Cd on B's site at the B core of the 90° Shockley partial in BAs [F-43m] (Burgers vector 1/6⟨112⟩, line along ⟨110⟩, glide plane (111), core structure: glide set, with the double-period reconstruction, one defect per 13.5 Å of line) was studied in HSE06 on r²SCAN geometries (remark: not checked against measurements), where its ground-state charge of the core-segregated defect with EF at the middle of the band gap equals 0.00 e, its most stable charge state in the bulk with the Fermi level at mid-gap equals -1 e, its charge transition level ε(+1/0) at the dislocation core, relative to the bulk VBM equals 0.51 eV and its charge transition level ε(0/-1) in the bulk, relative to the VBM equals 0.25 eV.
an excess Ru atom in non-crystalline GeSe (EF − E_VBM = Eg/2) was studied in PBEsol on r²SCAN geometries (remark: not checked against measurements; a learned potential made the glass), where its ground-state charge state equals 0.00 e.
Within HSE06 on r²SCAN geometries, P on Si's site at the Si core of the basal 90° Shockley partial in SiC [P63mc] (4H polytype, Burgers vector 1/3⟨1-100⟩, line along ⟨11-20⟩, glide plane (0001), core structure: glide set, with the single-period reconstruction, one defect per 12.3 Å of line) (remark: not checked against measurements) is found to have a ground-state charge of the core-segregated defect with EF at the middle of the band gap of 1 e, a most stable charge state in the bulk with the Fermi level at mid-gap of 1 e, a charge transition level ε(+1/0) at the dislocation core, relative to the bulk VBM of 1.87 eV and a charge transition level ε(0/-1) at the dislocation core, relative to the bulk VBM of 2.06 eV.
an extra Rh atom in low-density amorphous SiO2 (EF − E_VBM = Eg/2) was studied in HSE06 on r²SCAN geometries (remark: not checked against measurements; the glass is a bond-switching model), where its ground-state charge state equals 1 e.
Within PBEsol on r²SCAN geometries, an excess Ni atom in non-crystalline MgAl2O4 (EF − E_VBM = Eg/2) (remark: not checked against measurements; a learned potential made the glass) is found to have a ground-state charge state of 1 e.
one additional La atom in normal-density a-SiO2 (bond-switching model) (EF − E_VBM = Eg/2) was studied in DD-PBE0 on r²SCAN geometries (remark: not checked against measurements; the glass is a bond-switching model), where its ground-state charge state equals 2 e.
Zn interstitial at the Al-core 30° Shockley partial dislocation in AlP [#216] (Burgers vector 1/6⟨112⟩, line along ⟨110⟩, glide plane (111), core structure: glide set, with its core atoms paired along the line, one defect per 15.5 Å of line) was studied in HSE06 on r²SCAN geometries (remark: not checked against measurements), where its ground-state charge of the core-segregated defect, Fermi level 55% of the gap above the valence band edge equals 2 e, its equilibrium charge state q in the bulk for EF = E_VBM + 55% of Eg equals 2 e and its charge transition level ε(+2/0) in the bulk, relative to the VBM equals 1.78 eV.
Within r²SCAN+rVV10 on r²SCAN geometries, an added yttrium atom in sp²-hybridized amorphous BN (EF − E_VBM = Eg/2) (remark: not checked against measurements; the glass is a bond-switching model) is found to have a ground-state charge state of 1 e.